Calculated properties

crystal  symmetry  case  measured  method  remark  CBM effective mass [m_0]
ordered In$_{1.5}$Ga$_{0.5}$O$_3$  R3, rhombohedral  shear strain of +3.38% between the [0001] and [11-20] directions  -  PBE+D3(BJ)  -  0.15
ordered W$_{0.5}$Mo$_{0.5}$S$_2$  Pmma, orthorhombic  -  -  PBE+D3(BJ)  -  0.60
AlInO$_3$  R-3c, rhombohedral  -  -  SCAN  -  0.31
matlockite PbFCl  -  -  -  SCAN  -  0.44
ordered Sn$_{0.25}$Ge$_{0.25}$Si$_{0.5}$O$_2$  Pm, monoclinic  +0.8% uniaxial deformation along [001]  -  r2SCAN  -  0.36
LiMg6GaO8  P4/mmm  -1% uniaxial strain along [110]  -  MS2  -  0.42
MgZrS$_3$  P1, triclinic  -  -  AM05  -  0.57
ordered Hf$_{0.25}$Zr$_{0.25}$Ti$_{0.5}$O$_2$  Pmm2, orthorhombic  shear strain of +3% between the [001] and [010] directions  -  PBE  -  0.73
Al4SeS3  P-6m2  -  -  RPBE+D3  -  0.55
PbTiO$_3$  -  two-dimensional crystal  -  PBEsol+U  doubtful  1.70
ZrGeO4  Cmmm  -  -  PBE  -  0.38
zinc-blende AlAs  F-43m  -0.8% biaxial strain in the (110) plane  unstrained AlAs (F-43m): electron mass 0.34 m_e (300 K, density-of-states, per valley)  PBEsol  doubtful: the result may have an error that comes from the set-up or the analysis  0.32
Pb$_2$YNbO$_6$  Fm-3m, cubic  -  -  PBEsol  -  0.27
2H-WSSe  -  -  -  GFN1-xTB (tight binding)  -  0.62
ordered GaSe$_{0.5}$S$_{0.5}$  P6$_3$mc, hexagonal  uniaxial ε_[1-100] = +2%, ε$_⊥$ = 0  -  PBEsol+D3  doubtful  0.14
ordered Ba$_{1.5}$Sr$_{0.5}$OBr$_2$  Cm, monoclinic  constrained to the Ba$_3$SrO$_2$I$_4$ lattice  -  PBE  -  0.39